am-InGaZnO4, Ga atom (bonded to 4 O; 3.87 Å from the defect) at an O vacancy holding one H (charge +1; as H on metal; the missing O was bonded to 1 In and 3 Ga; nearest metals Ga at 2.0 Å, Ga at 2.3 Å, Ga at 2.4 Å, In at 2.5 Å and Ga at 3.7 Å)
functional: r2SCAN
remark: not checked against measurements; a learned potential made the glass; without the cell's charged background, about 0.2 eV higher per unit of positive charge; with the core hole its sign may differ
initial-state Ga 1s core-level binding energy shift relative to the Ga average in the defect-free film: 0.19 eV
initial-state Ga 1s core-level shift (CLS) from the same atom's binding energy in the pristine structure: 0.03 eV